First-principles data

* oxygen interstitial in low-density a-InGaZnO₄ with a density of 5.24 g cm⁻³, mean over sites: HISS (remark: a learned potential made the glass; not checked against measurements, and a related check on crystals missed) E_CBM - E(0/2-) 1.45 eV, E(0/2-) - E_VBM 1.96 eV